First-principles data

Within DFT-r2SCAN, Mg3Ni2Tb2 (Cmmm) is found to have a K_0 of 55 GPa.
AcH5Os (Cmcm) was studied in DFT-r2SCAN, where its energy spacing of the two uppermost valence bands equals 0.00 eV.
Within DFT-r2SCAN, Ca2GaNi9 (Cmmm) is found to have a magnetization of 0.23 T and a spin polarisation P(E_F) of -54 %.
Within DFT-r2SCAN, Au4LaSc (P4/mmm) is found to have a G of 33.1 GPa, an E of 89.7 GPa, a Poisson's coefficient ν of 0.35, a ρ_calc of 12.8 g/cm³, a hydrostatic bulk modulus of 101 GPa and a universal elastic anisotropy (A_U) of 0.63.